First-principles data

AgFe2O4 [P2/m]
functional: r²SCAN
formation energy: -1.13 eV/atom

CsAuF4 [Immm]
functional: r²SCAN+rVV10
formation energy: -1.99 eV/atom

NbRuAs [F-43m]
functional: GGA-PBEsol
formation energy: -0.48 eV/atom

Y2Se3 [Immm]
functional: r²SCAN+rVV10
formation energy: -2.18 eV/atom

Ta3I7 [Pa-3], no spin
functional: rev-vdW-DF2
formation energy: -0.41 eV/atom

LiFeBO3 [P63/m]
functional: r²SCAN+U
formation energy: -2.17 eV/atom

half-Heusler TmPtSb
functional: GGA-PBE
formation energy: -1.21 eV/atom

Ru2Sn3 [P-4c2]
functional: r²SCAN
formation energy: -0.15 eV/atom

AgMn2InTe4 [I-42m]
functional: r²SCAN+rVV10
formation energy: -0.43 eV/atom

TlLu2CuS4 [Cmcm]
functional: r²SCAN+rVV10
formation energy: -1.64 eV/atom

La2CrO6 [Ccce]
functional: r²SCAN
formation energy: -3.02 eV/atom

Gd2CuBi2 [P63mc]
functional: r²SCAN
formation energy: -0.74 eV/atom

Cd(OH)2 [P-3m1]
functional: r²SCAN+D4
formation energy: -1.18 eV/atom
lab value: formation enthalpy = -560.7 kJ/mol (298.15 K, precipitated)

Cu4NiS4 [I4/m]
functional: r²SCAN
formation energy: -0.28 eV/atom

orthorhombic perovskite YScO3
functional: HSE
formation energy: -3.70 eV/atom

CsSr(N3)3 [C2/c]
functional: r²SCAN
formation energy: -0.22 eV/atom